First-principles data

| Crystal | Theory | Remark | Result |
|---|---|---|---|
| 3C-Ag(111)/chalcopyrite CuInTe₂(110) Schottky contact | r2SCAN+rVV10 with HSE06 band edges | this method failed a lab check: a barrier's change between two metals on one substrate | Schottky barrier to the conduction band 0.312 eV; Schottky barrier to the valence band 0.519 eV |
| B2 PrHg(100)/monoclinic Cu₂SiS₃(010) Schottky contact | r2SCAN+rVV10 with HSE06 band edges | this method failed a lab check: a barrier's change between two metals on one substrate; 4f levels left out | Schottky barrier to the conduction band 0.806 eV; Schottky barrier to the valence band 1.70 eV |
| TiSi₂(001) [Fddd]/β-BeO₂H₂(101) Schottky contact | r2SCAN+rVV10 with HSE06 band edges | this method failed a lab check: a barrier's change between two metals on one substrate | Schottky barrier to the conduction band 1.73 eV; Schottky barrier to the valence band 5.88 eV |
| monolayer α-In₂Se₃ (tetrahedral In down) on a Mo(111) electrode | r2SCAN+rVV10 with HSE06 band edges | the sheet didn't stay whole; this method failed a lab check: a barrier's change between two contacts, against spectra | Schottky barrier to the conduction band 0.419 eV; Schottky barrier to the valence band 1.12 eV |
| Ni(001) on top of orthorhombic perovskite-structured SrHfO₃(001) | r2SCAN+rVV10 with HSE06 band edges | - | Schottky barrier to the conduction band 1.93 eV |
| fcc Cu(100)/monoclinic Sb₂AsS₂(201̄) Schottky contact | r2SCAN+rVV10 with HSE06 band edges | this method failed a lab check: a barrier's change between two metals on one substrate | Schottky barrier to the conduction band 0.401 eV; Schottky barrier to the valence band 0.205 eV |
| La on In2AsP(001) | r2SCAN with HSE06 band edges | this method failed a lab check: a barrier's change between two contacts on one III–V crystal; this method failed a lab check: a barrier's change between two nitrides or other such compounds on Si or Ge | Schottky barrier to the conduction band -0.447 eV; Schottky barrier to the valence band 1.20 eV |
| CuAu-I-type MnPt(110)/cubic ThO₂(110) Schottky contact | r2SCAN+rVV10 with HSE06 band edges | this method failed a lab check: a barrier's change between two metals on one substrate | Schottky barrier to the conduction band 2.36 eV; Schottky barrier to the valence band 3.67 eV |
| C₄₉-TiSi₂/AlGaSb₂(001) interface | r2SCAN with HSE06 band edges | this method failed a lab check: a barrier's change between two contacts on one III–V crystal; this method failed a lab check: a barrier's change between two nitrides or other such compounds on Si or Ge | Schottky barrier to the conduction band 0.450 eV; Schottky barrier to the valence band 0.398 eV |
| tetragonal MoSi₂(110)/stannite-type Ag₂ZnSnS₄(001) Schottky contact | r2SCAN+rVV10 with HSE06 band edges | this method failed a lab check: a barrier's change between two metals on one substrate | Schottky barrier to the conduction band 0.465 eV; Schottky barrier to the valence band 0.860 eV |
| rhombohedral PdCoO₂(011̄2)/cubic GaN(110) Schottky contact | r2SCAN+rVV10 with HSE06 band edges | this method failed a lab check: a barrier's change between two metals on one substrate | Schottky barrier to the conduction band 1.12 eV; Schottky barrier to the valence band 1.88 eV |
| cubic ScSe(100)/orthorhombic TiP₂S₆(100) Schottky contact | r2SCAN+rVV10 with HSE06 band edges | this method failed a lab check: a barrier's change between two metals on one substrate | Schottky barrier to the conduction band 0.459 eV; Schottky barrier to the valence band 1.87 eV |